First-principles data

## LiHP2O6 in R32
GGA-PBEsol results
formation energy per atom: -1.61 eV/atom

## HfTaN2 in P-6m2
GGA-PBEsol results
formation energy per atom: -1.60 eV/atom

## CSi11 in R3
PET-OMat-S (machine-learned potential) results
formation energy per atom: 0.09 eV/atom

## ScGaAl2N4 in P-42m
GGA-PBEsol results
formation energy per atom: -1.26 eV/atom

## MgLa2TiO6 in P4/mmm
PW91 results
remark: doubtful: it includes the strain energy of another functional's geometry
formation energy per atom: -3.26 eV/atom

## W4GaSe8 in F-43m
DFT-LDA results
remark: doubtful: it includes the strain energy of another functional's geometry
formation energy per atom: -0.46 eV/atom

## ordered MgS0.5Se0.5 in Cm
SevenNet-0 (machine-learned potential) results
formation energy per atom: -1.32 eV/atom

## tin dioxide in Fd-3m
DFT-LDA results
formation energy per atom: -1.44 eV/atom
expt.: SnO2 (rutile, P42/mnm): formation enthalpy = -138.8 kcal/mol

## NbSi5C6 in P3m1
GGA-PBE results
formation energy per atom: -0.12 eV/atom

## ordered FeGe0.25Si0.75 in R3
GGA-PBEsol results
remark: doubtful: it includes the strain energy of another functional's geometry
formation energy per atom: -0.48 eV/atom

## Sr2TiNbO6 in P4/mmm
GGA-PBEsol results
formation energy per atom: -3.15 eV/atom

## arsenic trisulfide, sheet
r²SCAN results
remark: doubtful: it includes the strain energy of another functional's geometry
formation energy per atom: -0.08 eV/atom

## YGaSe2H2 in Pmm2
PET-MAD-S 1.6 (machine-learned potential) results
formation energy per atom: -0.61 eV/atom

## Pt3ZnO6 in Cmmm
MACE-MPA-0 (machine-learned potential) results
formation energy per atom: -0.84 eV/atom

## Pt2MnGa in Fm-3m
WC results
formation energy per atom: -0.43 eV/atom

## MoWS3Se in Pm
GGA-PBEsol results
remark: doubtful: it includes the strain energy of another functional's geometry
formation energy per atom: -0.90 eV/atom

## Ba2BiNbO6 in Pmm2
SevenNet-0 (machine-learned potential) results
formation energy per atom: -2.40 eV/atom

## Sr2ZrSnO6 in I4/m
r²SCAN results
remark: doubtful: it includes the strain energy of another functional's geometry
formation energy per atom: -3.09 eV/atom

## KBaSnNbO6 in F-43m
rSCAN results
remark: doubtful: it includes the strain energy of another functional's geometry
formation energy per atom: -2.64 eV/atom

## defect chalcopyrite cadmium indium selenide
PET-OMAD-S (machine-learned potential) results
formation energy per atom: -0.54 eV/atom

## TaNb2TiC3 in R3m
r²SCAN+SOC results
remark: doubtful: it includes the strain energy of another functional's geometry
formation energy per atom: -0.73 eV/atom

## MoReS4 in P-6m2
DFT-LDA results
formation energy per atom: -0.77 eV/atom

## K5AuSb2 in R-3m
r²SCAN results
remark: doubtful: it includes the strain energy of another functional's geometry
formation energy per atom: -0.60 eV/atom

## Cr4Bi2O9F2 in C2/m
PBE+U results
formation energy per atom: -2.07 eV/atom